Computed values

## A-La2O3, chromium substitutional on lanthanum, charge 0, spin 3/2, about Cs symmetry, nucleus: Cr with 4 O at 1.86 to 1.94 Å, part of the defect and with the most spin
PBEsol on HSE06 geometries results
remark: not checked against measurements
quadrupole coupling eQVzz/h of ⁵³Cr: -20.6 MHz